DFT results

Q: What does r2SCAN+SOC give for tetragonal Ga4Ag3PdBa2 (space group P-4m2, no. 115)?
A: The volume is 23 Å³ per atom.

Q: What does MACE-MPA-0 (machine-learned potential) give for tetragonal Mg2SnZn2Se5 (space group I4mm, no. 107) (remark: without LO-TO splitting)?
A: The highest zone-center phonon frequency is 214 cm⁻¹.

Q: What does r2SCAN+D3(BJ) give for C28H14Cl2N4 (space group P-1)?
A: The longest distance from N to its first shell of neighbours is 1.322 Å.

Q: What does GGA-PBEsol give for orthorhombic Al4Ga4P5As3 (space group Pmm2, no. 25)?
A: The formation energy is -0.4 eV per atom.

Task: estimate the GGA-PBEsol result for tetragonal AlPd7 (space group I4/mmm, no. 139) (under biaxial strain of +1.6% in the (001) plane) (remark: doubtful).
Answer: energy relative to the unstrained cell 3.501 meV/atom

Task: estimate the HSE06 result for hexagonal SnIn2O (space group P6_3/mmc, no. 194).
Answer: formation energy -0.4 eV per atom

Task: estimate the HSE06 result for orthorhombic MgLi2Cl4 (space group Cmmm, no. 65).
Answer: computed smallest direct gap 7.318 eV

Task: estimate the N12 result for cubic TaZrK2O6 (space group Fm-3m, no. 225).
Answer: bulk modulus 168 GPa

Q: What does HSE12s give for tetragonal Co2Pt5Zr (space group I4/mmm, no. 139) (ferromagnetic (100) sheets with alternating magnetization)?
A: The computed band gap is 0.0 eV.

Q: What does GW (G₀W₀@r2SCAN) give for Te2Se (space group R3m) (+2.4% biaxial strain in the (0001) plane)?
A: The computed smallest direct gap is 0.852 eV.

Q: What does SevenNet-0 (machine-learned potential) give for rhombohedral GaIrV3Te8 (space group R3m, no. 160) (remark: without LO-TO splitting)?
A: The highest zone-center phonon frequency is 231 cm⁻¹.

Q: What does r2SCAN+SOC give for trigonal ThNa2Sb2 (space group P-3m1, no. 164) (remark: doubtful)?
A: The hole mass (harmonic mean over directions) is 0.389 m_e.